Computed values

[r2SCAN+rVV10] hydroxylated bixbyite Y2O3 (111) surface, bridging OH density 3.1 nm⁻², following replacement of 0.5 OH nm⁻² by Br, 1.94 nm^2 surface supercell: mean Bader charge before modification of surface Y bonded to 1 Br of the added atoms = 2.23 e, mean QTAIM (Bader) atomic charge of surface Y in the modified surface, 1 added Br attached = 2.20 e, initial mean bond distance to back-bonded O neighbors, intact bonds, for surface Y that takes up 1 added Br = 2.276 Å, mean Y–O back-bond length after modification, intact back bonds of surface Y bonded to 1 added Br = 2.264 Å
[r2SCAN+rVV10] Ru(0001) slab, initially bare, with I surface coverage of 5.3 atoms per square nanometre, 0.76 nm^2 surface supercell: mean Bader charge before modification of surface Ru bonded to 1 I of the added atoms = -0.06 e, mean QTAIM (Bader) atomic charge of surface Ru in the modified surface, 1 added I attached = 0.04 e, pre-modification average Ru–Ru back-bond distance (bonds that remain unbroken) at surface Ru sites that bind 1 added I = 2.656 Å, mean bond distance from surface Ru carrying 1 added I to its back-bonded Ru neighbors, intact bonds, after modification = 2.653 Å
[r2SCAN+rVV10] Cl-substituted α-Al2O3(1-102) (initially bare, 6.6 O replaced per nm², 2 Cl per replaced O), 1.22 nm^2 surface supercell (remark: a rebuilt layer, which a real surface needn't reach): mean Bader charge before modification of surface Al bonded to 1 Cl of the added atoms = 2.59 e, mean QTAIM (Bader) atomic charge of surface Al in the modified surface, 1 added Cl attached = 2.58 e, initial mean bond distance to back-bonded O neighbors, intact bonds, for surface Al that takes up 1 added Cl = 1.896 Å, mean Al–O back-bond length after modification, intact back bonds of surface Al bonded to 1 added Cl = 1.894 Å
[r2SCAN+rVV10] Rh(111) slab, initially bare, with S surface coverage of 12.1 atoms per square nanometre, 0.75 nm^2 surface supercell (remark: a rebuilt layer, which a real surface needn't reach; r2SCAN+rVV10's magnetism here may be an artefact): mean Bader charge of lifted surface Rh bonded to 4 S from the added atoms, before modification = -0.05 e, ⟨q_Bader⟩ after modification, lifted surface Rh bonded to 4 added S = 0.36 e, mean length before the modification step of the back bonds to rhodium that remain intact, at a lifted surface rhodium atom bonded to 4 of the added sulfur atoms = 2.679 Å, post-modification mean bond distance of intact back bonds to Rh for lifted surface Rh coordinated by 4 added S = 2.967 Å
[r2SCAN+rVV10] tetragonal SrTiO3(001) with SrO termination, initially bare, after uptake of 9.9 HBr/nm², 1.21 nm^2 surface supercell (remark: a lower structure may exist; a rebuilt layer, which a real surface needn't reach): mean Bader charge before modification of surface O bonded to 1 H of the added atoms = -1.37 e, mean QTAIM (Bader) atomic charge of surface O in the modified surface, 1 added H attached = -1.30 e, mean length of the intact back bonds to Sr, Ti before the modification (surface O bonded to 1 H of the added atoms) = 2.359 Å, mean length of the intact back bonds to Sr, Ti after the modification (surface O bonded to 1 H of the added atoms) = 2.376 Å
[r2SCAN+rVV10] rearranged bare-surface C54-TiSi2(001) with 15.3 N atoms per nm² adsorbed, 1.57 nm^2 surface supercell (remark: a rebuilt layer, which a real surface needn't reach): mean Bader charge of lifted surface Ti bonded to 4 N from the added atoms, before modification = 1.28 e, ⟨q_Bader⟩ after modification, lifted surface Ti bonded to 4 added N = 1.90 e, Ti–Si bond length before modification, averaged over the intact back bonds of raised surface Ti bonded to 4 added N = 2.594 Å, d_avg of uncleaved titanium–silicon back bonds once the surface is modified (lifted surface Ti carrying 4 added N) = 2.658 Å
[r2SCAN+rVV10] rearranged bare (0001)-oriented beta-Si3N4 surface after adsorbing 18.7 × 10¹⁴ H atoms/cm², 1.50 nm^2 surface supercell (remark: a rebuilt layer, which a real surface needn't reach): mean Bader charge before modification of surface Si bonded to 1 H of the added atoms = 3.09 e, mean QTAIM (Bader) atomic charge of surface Si in the modified surface, 1 added H attached = 3.13 e, initial mean bond distance to back-bonded N neighbors, intact bonds, for surface Si that takes up 1 added H = 1.715 Å, mean Si–N back-bond length after modification, intact back bonds of surface Si bonded to 1 added H = 1.724 Å
[r2SCAN+rVV10] W(110) slab, initially bare, with Br surface coverage of 14.2 atoms per square nanometre, 0.85 nm^2 surface supercell (remark: a rebuilt layer, which a real surface needn't reach): mean Bader charge of lifted surface W bonded to 5 Br from the added atoms, before modification = -0.07 e, ⟨q_Bader⟩ after modification, lifted surface W bonded to 5 added Br = 1.65 e